cubic Ta3CoGa2C in Fd-3m, cubic was studied in GGA-PBE, where its largest spin moment on one atom equals 0.000 μB. Within GGA-PBE, monoclinic VHf2TaO8 in P2/m, monoclinic is found to have a largest spin moment on one atom of 1.478 μB. Within r²SCAN, orthorhombic Ba4AlFeNb2O12 in Amm2, orthorhombic (+4.5% uniaxial strain along [010]) is found to have a largest spin moment on one atom of 4.076 μB. La2FeSnS6 in Fm-3m was studied in HSEsol, where its largest spin moment on one atom equals 3.456 μB. Within r²SCAN, monoclinic Cr2V4O11 in C2/m, monoclinic is found to have a largest spin moment on one atom of 3.150 μB. rhombohedral manganese selenide (MnSe) in R-3m, rhombohedral was studied in GGA-PBE, where its largest spin moment on one atom equals 4.165 μB. tetragonal LiMg6CrO8 in P4/mmm, tetragonal was studied in r²SCAN, where its largest spin moment on one atom equals 2.371 μB. SrCrGeO5 in C2/c was studied in r²SCAN, where its largest spin moment on one atom equals 2.210 μB. Within PBE+U, monoclinic Ni5MoO8 in C2/m, monoclinic is found to have a largest spin moment on one atom of 1.750 μB. tetragonal LiScFe2O4 in P4/mmm, tetragonal was studied in HSE03, where its largest spin moment on one atom equals 3.559 μB. Within vdW-DF-C09, VZrN2Cl in F222 is found to have a largest spin moment on one atom of 1.617 μB. WV3S4Te4 in P3m1 was studied in HSE06, where its largest spin moment on one atom equals 1.502 μB.